DFT results

We ran r2SCAN+rVV10 on a free-standing (010) film of 10 cation layers cut from θ (C2/m) Al2O3 (indexed on a 11.8 × 2.9 × 5.6 Å cell, with 3 HF taken up on each face per 64 Å² cell) (remark: not checked against measurements) and found that its change from the bulk in the spacing between cation layers 1 and 2 (counted from the surface, mean of both faces) is -6.6 %, its change from the bulk in the spacing between cation layers 2 and 3 (counted from the surface, mean of both faces) is 3.3 %, its change from the bulk in the spacing between cation layers 3 and 4 (counted from the surface, mean of both faces) is -1.2 %, its change from the bulk in the spacing between cation layers 4 and 5 (counted from the surface, mean of both faces) is 0.7 % and its change from the bulk in the spacing between cation layers 5 and 6 (counted from the surface, mean of both faces) is -0.5 %.
When an unsupported (112) nanosheet comprising 10 cationic layers of t-HfO2 (P42/nmc) (indexed on a 3.6 × 3.6 × 5.2 Å cell, bare) is calculated with r2SCAN+rVV10 (remark: this method missed its lab check; it may have no barrier to the lower form; only metastable), the change from the bulk in the spacing between cation layers 1 and 2 (counted from the surface, mean of both faces) is -18.1 %, the change from the bulk in the spacing between cation layers 2 and 3 (counted from the surface, mean of both faces) is 14.5 %, the change from the bulk in the spacing between cation layers 3 and 4 (counted from the surface, mean of both faces) is -3.2 %, the change from the bulk in the spacing between cation layers 4 and 5 (counted from the surface, mean of both faces) is 1.7 % and the change from the bulk in the spacing between cation layers 5 and 6 (counted from the surface, mean of both faces) is -0.5 %.